Simulation summary

Q: What does r²SCAN+U give for the lithium copper chloride Li6CuCl8 (I4/mmm)?
A: The minimum Cu–Cl interatomic distance is 2.34 Å and the minimum Li–Cl interatomic distance is 2.52 Å.

Q: What does r²SCAN+rVV10 give for C11H16N4O5 (P2_1)?
A: The minimum H–N interatomic distance is 1.02 Å, the minimum H–O interatomic distance is 1.02 Å, the minimum C–H interatomic distance is 1.08 Å, the minimum C–O interatomic distance is 1.23 Å, the minimum C–N interatomic distance is 1.33 Å and the nearest-neighbour spacing d(C–C) is 1.37 Å.

Task: estimate the r²SCAN+rVV10 result for C4H14B5NO11 (P-1).
Answer: minimum H–O interatomic distance 0.98 Å, minimum H–N interatomic distance 1.03 Å, minimum C–H interatomic distance 1.09 Å, minimum B–O interatomic distance 1.36 Å and minimum C–O interatomic distance 1.42 Å

Task: estimate the r2SCAN result for the strontium platinum silver antimonide Sr2Pt3AgSb4 (P-4m2).
Answer: minimum Pt–Sb interatomic distance 2.64 Å, minimum Ag–Sb interatomic distance 2.77 Å and minimum Sr–Sb interatomic distance 3.52 Å

Task: estimate the r2SCAN result for Sc2FeIr9 intermetallic (P4/mmm).
Answer: minimum Fe–Ir interatomic distance 2.67 Å, nearest-neighbour spacing d(Ir–Ir) 2.67 Å and minimum Sc–Ir interatomic distance 2.74 Å

Task: estimate the r2SCAN result for Zr5FeRu4 intermetallic (P4/mmm).
Answer: minimum Zr–Fe interatomic distance 2.78 Å and minimum Zr–Ru interatomic distance 2.81 Å

Task: estimate the r2SCAN result for Ba2Pt2In3Sn intermetallic (Cm).
Answer: minimum Pt–Sn interatomic distance 2.75 Å, minimum Pt–In interatomic distance 2.78 Å and minimum Ba–Pt interatomic distance 3.36 Å

Task: estimate the r2SCAN result for MnAgAl2 intermetallic (P4/mmm).
Answer: minimum Mn–Al interatomic distance 2.64 Å and nearest-neighbour spacing d(Ag–Ag) 2.83 Å